Calculated properties

| Compound | Space group | System | Method | Theoretical band gap [eV] | measured |
|---|---|---|---|---|---|
| RbZnP | #187 | on the lattice of KZnP | HSE06 hybrid DFT | 1.74 | - |
| Cs2ZrBr5I | #107 | +1.6% biaxial strain in the (100) plane | DD-RSH-CAM | 4.81 | - |
| Hf3ZrS8 | #164 | - | rev-vdW-DF2 | 0.93 | - |
| CdIn2SiO6 | #146 | +2.25% biaxial strain in the (0001) plane, other dimensions held | HSE06 hybrid DFT | 2.68 | - |
| AuCd | #166 | on the lattice of AuAg | SCAN+rVV10 | 0.00 | - |
| La4NiAl3 | Pmm2 | on the lattice of La4NiGa3 | SG4 | 0.00 | - |
| Ta3NbAsSb3 | Cm | - | HSE06 hybrid DFT | 0.00 | - |
| Ba2ZnF6 | #164 | +1.5% uniaxial strain along [0001] | HSE06 hybrid DFT | 8.27 | - |
| Hf2RhAl3 | #166 | - | HSE06 hybrid DFT | 0.00 | - |
| Sc9Hf2Zr | #71 | -1.5% uniaxial strain along [010] | HSE06 hybrid DFT | 0.00 | - |
| Ca5MgLa4 | #10 | - | DFT (PBEsol) | 0.00 | - |
| HfAgGa | #187 | on the lattice of HfPdGa | DFT (PBEsol) | 0.00 | - |
| AgCuHgSnS4 | #82 | - | r2SCAN+SOC | 0.00 | - |
| cadmium iodide | #166 | - | HSE06 hybrid DFT | 3.02 | CdI2 (phase not stated): band gap 3.5 eV |
| Ti4Ta4CrMo | #2 | -3.6% biaxial strain in the (001) plane | DFT (PBEsol) | 0.00 | - |
| SnClBr3 | #9 | on the lattice of PtClBr3 | HSE06+D3(BJ) | 2.52 | - |